Calculated properties

HSE06-D3(BJ)//r2SCAN+rVV10 run on hydroxyl-covered β-Ga2O3(010) surface bearing 5.8 terminal and 5.8 bridging OH groups nm⁻², reaction O-Ga(NMe2)2* + H2O → O-Ga(NMe2)(OH)* + HNMe2 (co-reactant's ligand exchange; following O-H* + Ga(NMe2)3 → O-Ga(NMe2)2* + HNMe2; the grafted Ga is bonded to one O and one OH of the surface), surface cell area 1.37 nm² (remark: r2SCAN+rVV10 missed its lab check on barriers; a higher saddle may lie on the way; the saddle covers only a later part of the step) finished: energy barrier measured from the adsorbed state = 0.65 eV, saddle-point energy relative to the separated reactants = -0.19 eV
rev-vdW-DF2//r2SCAN+rVV10 run on 4H-SiC(0001) with a monolayer of H bonded atop the surface Si atoms, one per Si, reaction Si-H* + ZnEt2 → Si-ZnEt* + C2H6 (ligand exchange on a hydrogen-ended surface), 0.98 nm² surface cell (remark: not checked against measurements; on the hexagonally stacked one of this polytype's two terraces) finished: reaction barrier with respect to the adsorbed initial state = 1.68 eV, relative energy of the TS (separated reactants = 0) = 1.29 eV, reverse energy barrier from the product state before desorption = 2.28 eV, overall barrier height including desorption, max(Ej − Ei) over all states i and later states j = 1.68 eV